Calculated properties

compound & symmetry & case & functional & remark & result \\
\hline
TiTaSi4 & - & (110) film, about 8 Å thick (on the ordered crystal's own axes) & r2SCAN & - & computed VBM–CBM gap 0.00 eV \\
Rh$_5$PtB$_6$ & R32 & neutral Rh vacancy defect (site 1 of 2), calculated in a cell of 24 atoms & PBEsol & - & average outward displacement of the defect's nearest neighbors 0.044 Å; largest displacement of a host atom 0.101 Å \\
ordered In$_{0.5}$Al$_{0.5}$P$_{0.5}$Sb$_{0.5}$(11$\bar{2}$0) surface & R3m & 6.5 Å thin film & PBE+D3(BJ) & - & ionization potential 5.08 eV \\
MgZnSe2 & R3m & - & MACE-MPA-0+D3(BJ) (machine-learned potential) & - & formation enthalpy -0.95 eV per atom \\
CrCdSTe(11$\bar{2}$0) surface & P3m1 & 5.7 Å thin film & PBEsol & - & net magnetic moment μ 0.67 Bohr magnetons per atom \\
chalcopyrite zinc silicon arsenide & - & neutral As vacancy defect, calculated in a cell of 32 atoms & PBEsol & - & average outward displacement of the defect's nearest neighbors 0.019 Å; largest displacement of a host atom 0.372 Å \\
AlN & F-43m & Ge substituting for Al, 3.7% Ge & PBEsol & doubtful & cell spin magnetic moment 0.328 μ_B; largest on-site spin moment 0.007 μ_B \\
InGaBAs$_3$ & P3m1 & substitutional Sn impurity at the As site (next to 3 B and 1 Ga), 1 out of 12 & PBEsol & - & electronic DOS in a window of about ±0.4 eV centered on the Fermi energy 0.119 states/eV per atom \\